DFT results

Crystal	Space group	System	Theory	Shortest Tl–Tl distance [Å]
Sn2Pb5TlS4Se4	P1, No. 1	pair arrangement: intermediate	r2SCAN	6.063